harmonic transition-state theory on optB88-vdW//rev-vdW-DF2 gives the reaction Rh(acac)(cod)* + H* → Rh(cod)* + Hacac* on Rh(111) (Hacac: acetylacetone (enol), acac: acetylacetonate, cod: 1,5-cyclooctadiene) (remark: the same calculation in rev-vdW-DF2 missed its lab check on barriers; the path may rise further; a lower path, on which other bonds change too, may exist; only an estimate, as no saddle converged) a log10 of the forward rate constant in s⁻¹ at 200 °C, per site at unit coverages of -1.1, a log10 of the forward rate constant in s⁻¹ at 300 °C, per site at unit coverages of 1.7, a log10 of the forward rate constant in s⁻¹ at 400 °C, per site at unit coverages of 3.7 and a log10 kb (s⁻¹ per site, unit coverages) at 300 °C of 3.1.
harmonic transition-state theory on optB88-vdW//rev-vdW-DF2 gives CH₃_ads → CH₂_ads + H_ads on aluminum-terminated RuAl(100) (remark: the same calculation in rev-vdW-DF2 missed its lab check on barriers) a log10(kf/s⁻¹) at 200 °C of -8.2, a log10(kf/s⁻¹) at 300 °C of -4.7, a log10(kf/s⁻¹) at 400 °C of -2.2 and a log10 kb (s⁻¹ per site, unit coverages) at 300 °C of 1.6.
harmonic transition-state theory on rev-vdW-DF2 gives the reaction Ti(NH3)Cp2* → Ti(NH3)(Cp)* + (Cp)* on N/Ti-terminated TiN(100) (remark: this method missed its lab check on barriers; DFT didn't follow the whole path) a log10(kf/s⁻¹) at 200 °C of 9.0, a log10(kf/s⁻¹) at 300 °C of 9.7, a log10(kf/s⁻¹) at 400 °C of 10.3 and a log10 kb (s⁻¹ per site, unit coverages) at 300 °C of 8.1.
harmonic transition-state theory on optB88-vdW//rev-vdW-DF2 predicts that the reaction CH3C(CH2)NH2* → CH3C(CH2)NH* + H* on Ni/Si-terminated NiSi(111) (remark: the same calculation in rev-vdW-DF2 missed its lab check on barriers) has a log10(kf/s⁻¹) at 200 °C of 1.7, a log10(kf/s⁻¹) at 300 °C of 3.7, a log10(kf/s⁻¹) at 400 °C of 5.2, a log10 kb (s⁻¹ per site, unit coverages) at 300 °C of -1.5 and a log10 of the reactive sticking probability at 300 °C of 0.0.
harmonic transition-state theory on r²SCAN+rVV10//rev-vdW-DF2 predicts that the reaction Al(CH3CH(CH2)CH3)3* → Al(CH3CH(CH2)CH3)2* + CH3CH(CH2)CH3* on Al-terminated θ-CuAl2(001) precovered with 2.7 CH3CH(CH2)CH3 per nm² (1.83 nm² cell) (remark: the same calculation in rev-vdW-DF2 missed its lab check on clean surfaces' barriers; the layer rearranges into a higher form than its reference, and a lower one may exist; it may split as it lands; the search may have missed a lower arrangement of the layer; no saddle, as the path falls straight to the products; may be too fast, as any rise to the separated fragments isn't counted) has a log10(kf/s⁻¹) at 200 °C of 8.7, a log10(kf/s⁻¹) at 300 °C of 9.5 and a log10(kf/s⁻¹) at 400 °C of 10.0.
harmonic transition-state theory on RPBE//rev-vdW-DF2 predicts that the reaction Ru(tmm)(CO)3* → Ru(CO)3* + tmm* on Ru(0001) precovered with 5.0 O per nm² (1.59 nm² cell, tmm: trimethylenemethane) (remark: DFT didn't follow the whole path; may be too fast, as any rise to the separated fragments isn't counted) has a log10(kf/s⁻¹) at 200 °C of 4.7, a log10(kf/s⁻¹) at 300 °C of 6.1, a log10(kf/s⁻¹) at 400 °C of 7.1 and a log10 of the probability of reaction per impinging gas molecule at 300 °C, provided the layer does not block it of -11.9.
harmonic transition-state theory on RPBE//rev-vdW-DF2 gives the H-elimination step cyclo[C(CHCH₂)CHCHCHCH]* → cyclo[C(CHCH)CHCHCHCH]* + H* on an Ir(211) slab a log10(kf/s⁻¹) at 200 °C of 5.0, a log10(kf/s⁻¹) at 300 °C of 6.4, a log10(kf/s⁻¹) at 400 °C of 7.4 and a log10 kb (s⁻¹ per site, unit coverages) at 300 °C of 8.1.
harmonic transition-state theory on RPBE//rev-vdW-DF2 predicts that the reaction SiH3Cl* → SiH3* + Cl* on W(110) (remark: it probably has a faster way to split; only an estimate, as no saddle converged) has a log10(kf/s⁻¹) at 200 °C of 8.6, a log10(kf/s⁻¹) at 300 °C of 9.4, a log10(kf/s⁻¹) at 400 °C of 10.0, a log10 kb (s⁻¹ per site, unit coverages) at 300 °C of 5.0 and a log10 of the reactive sticking probability at 300 °C of 0.0.
harmonic transition-state theory on rev-vdW-DF2 predicts that the reaction NiCl2* + H* → NiCl* + HCl* on Ni-terminated δ-Ni2Si(100) (axes b < a < c) (remark: this method missed its lab check on barriers; the saddle has no imaginary mode on a rigid slab) has a log10 of the forward rate constant in s⁻¹ at 200 °C, per site at unit coverages of 1.4, a log10 of the forward rate constant in s⁻¹ at 300 °C, per site at unit coverages of 3.5, a log10 of the forward rate constant in s⁻¹ at 400 °C, per site at unit coverages of 5.0 and a log10 kb (s⁻¹ per site, unit coverages) at 300 °C of 10.4.
harmonic transition-state theory on optB88-vdW//rev-vdW-DF2 predicts that decomposition of surface-bound Mo(cyclo-CCHCHCHCH)(CH₂CHCH₂)(CO)₂ to adsorbed Mo(CH₂CHCH₂)(CO)₂ and adsorbed cyclo-CCHCHCHCH on molybdenum (321) (remark: the same calculation in rev-vdW-DF2 missed its lab check on barriers; the saddle has no imaginary mode on a rigid slab) has a log10(kf/s⁻¹) at 200 °C of 7.2, a log10(kf/s⁻¹) at 300 °C of 8.3, a log10(kf/s⁻¹) at 400 °C of 9.0 and a log10 kb (s⁻¹ per site, unit coverages) at 300 °C of -0.1.
harmonic transition-state theory on optB88-vdW//rev-vdW-DF2 predicts that the reaction Al(CH3)2(Cp)* → Al(CH3)(Cp)* + CH3* on Al/Co-terminated CoAl(110) (remark: the same calculation in rev-vdW-DF2 missed its lab check on barriers; no saddle, as the path falls straight to the products) has a log10(kf/s⁻¹) at 200 °C of 13.0, a log10(kf/s⁻¹) at 300 °C of 13.1, a log10(kf/s⁻¹) at 400 °C of 13.1, a log10 kb (s⁻¹ per site, unit coverages) at 300 °C of 0.8 and a log10 of the reactive sticking probability at 300 °C of 0.0.
harmonic transition-state theory on optB88-vdW//rev-vdW-DF2 gives the reaction SiClCH3* → SiCH3* + Cl* on Si-terminated ZrSi2(021) (axes c < a < b) (remark: the same calculation in rev-vdW-DF2 missed its lab check on barriers) a log10(kf/s⁻¹) at 200 °C of 9.1, a log10(kf/s⁻¹) at 300 °C of 9.8, a log10(kf/s⁻¹) at 400 °C of 10.2 and a log10 kb (s⁻¹ per site, unit coverages) at 300 °C of 4.0.